Crystal; System; Method; Remark; Quadrupole coupling C_Q of ¹⁷O [MHz]; Field-gradient asymmetry η
a-InGaZnO4 cooled at a rate of 3 × 10¹² K/s; "O atom (bonded to 1 In, 1 Ga and 2 Zn; 3.79 Å from the defect) at an O vacancy (charge +2; the missing O was bonded to 1 In, 1 Ga and 2 Zn; nearest metals Zn at 2.1 Å, Zn at 2.3 Å, In at 2.5 Å, Zn at 3.0 Å and Ga at 3.1 Å)"; DFT-r2SCAN; "such values missed their lab check; a learned potential made the glass; includes a lasting rearrangement of the glass"; 3.42; 0.14